Compound; Symmetry; Case; Theory; Remark; Result
Pb3HgTe4; P4/mmm; at 6 GPa; HSE06; doubtful: the average over energy may be far from the value at the Fermi level itself, and can even change the other way; DOS within ~0.2 eV of E_F 0.197 states/eV per atom
Ta2SiSeTe; P3m1; +2% uniaxial strain along [1-100]; rev-vdW-DF2; -; "DOS within ~0.2 eV of E_F 0.280 states/eV per atom; E_strain 3.260 meV per atom; tension-positive uniaxial stress 2.436 GPa"
MnCoNiAu₆; Cm, no. 8; -; HSE06; doubtful: the cells may be in different spin or electronic states, so their differences needn't come from the stated change; "DOS within ~0.2 eV of E_F 0.293 states/eV per atom; spin polarization near the Fermi level -21.05 %"
Mn₂Co₃NiAu₂N; Fmm2, no. 42; (001) plane strained biaxially by -2.25%; LDA; -; "DOS within ~0.2 eV of E_F 0.880 states/eV per atom; spin polarization near the Fermi level -31.49 %; largest atomic spin magnetic moment 2.832 μB"
HfTaW₂C₄; C2/m, no. 12; (001) plane strained biaxially by +0.8%; r²SCAN; -; "DOS within ~0.2 eV of E_F 0.209 states/eV per atom; E_strain 3.092 meV per atom; mean in-plane stress (negative in compression) 5.701 GPa"
TiRuAl5; P4/mmm; -; LDA; -; DOS within ~0.2 eV of E_F 0.428 states/eV per atom
Cs₂WCl₄I₂; I4/mmm, no. 139; -; PBEsol; -; DOS within ~0.2 eV of E_F 1.269 states/eV per atom
TiMoReSe₆; Cm, no. 8; (010) plane strained biaxially by -3.6%, remaining dimensions unchanged; vdW-DF3-opt1; -; DOS within ~0.2 eV of E_F 0.269 states/eV per atom
NbTe; P6₃/mmc, no. 194; (112̄0) plane strained biaxially by +2%, remaining dimensions unchanged; r²SCAN; -; "DOS within ~0.2 eV of E_F 0.494 states/eV per atom; mean carrier speed at the Fermi energy 3.719 10⁵ m/s; E_strain 14.10 meV per atom; mean in-plane stress (negative in compression) 4.755 GPa"
NiPtBi₃; P2₁/m, no. 11; +1.5% uniaxial deformation along [001]; HSE12s; -; DOS within ~0.2 eV of E_F 0.407 states/eV per atom
Ru₈Si; I4/mmm, no. 139; +2.4% uniaxial deformation along [110]; r²SCAN; -; "DOS within ~0.2 eV of E_F 0.910 states/eV per atom; E_strain 7.521 meV per atom; tension-positive uniaxial stress 7.374 GPa"
CaRuC; P4/nmm, no. 129; -; HSE06; -; DOS within ~0.2 eV of E_F 0.277 states/eV per atom
RuPd₅; C2/m, no. 12; +1.6% uniaxial deformation along [100]; SOGGA; -; "DOS within ~0.2 eV of E_F 1.595 states/eV per atom; E_strain 2.648 meV per atom; tension-positive uniaxial stress 3.753 GPa"
MnPtCu2; P4/mmm; at 2.5 GPa; HSE06; -; "DOS within ~0.2 eV of E_F 0.158 states/eV per atom; spin polarization near the Fermi level -5.82 %; largest atomic spin magnetic moment 4.328 μB"
GeWS₂Se₂; C2/m, no. 12; -; r²SCAN+rVV10; -; DOS within ~0.2 eV of E_F 0.352 states/eV per atom
TbNiC2; Amm2; -; r²SCAN; -; "DOS within ~0.2 eV of E_F 0.775 states/eV per atom; mean carrier speed at the Fermi energy 1.580 10⁵ m/s; spin polarization near the Fermi level -57.40 %; largest atomic spin magnetic moment 6.000 μB"
Re₅Al; Cmmm, no. 65; -; optB88-vdW; -; DOS within ~0.2 eV of E_F 0.983 states/eV per atom
orthorhombic Ti₃Sn; -; P = 8 GPa; optB86b-vdW; -; DOS within ~0.2 eV of E_F 0.895 states/eV per atom
Au₇Co; Fm3̄m, no. 225; -; HLE17; not the ground state; "DOS within ~0.2 eV of E_F 1.214 states/eV per atom; spin polarization near the Fermi level -78.99 %; largest atomic spin magnetic moment 1.871 μB"
ZrMnIr; Imma, no. 74; (001) plane strained biaxially by +1.5%; MS-PBEl; -; "DOS within ~0.2 eV of E_F 0.878 states/eV per atom; largest atomic spin magnetic moment 2.826 μB"
Au₂Ag₆Bi; Immm, no. 71; shear strain of +2.25% between the [100] and [001] directions; MS-PBEl; doubtful; DOS within ~0.2 eV of E_F 0.254 states/eV per atom
PbSiAs₂; P3m1, no. 156; -; LDA; -; "DOS within ~0.2 eV of E_F 0.362 states/eV per atom; mean carrier speed at the Fermi energy 6.499 10⁵ m/s"
W₆SeS₃; Amm2, no. 38; -; rev-vdW-DF2; -; DOS within ~0.2 eV of E_F 0.712 states/eV per atom
Na₅CuN₂; I4/mmm, no. 139; +0.5% uniaxial deformation along [001]; mBEEF; -; "DOS within ~0.2 eV of E_F 0.308 states/eV per atom; E_strain 0.067 meV per atom; tension-positive uniaxial stress 0.554 GPa"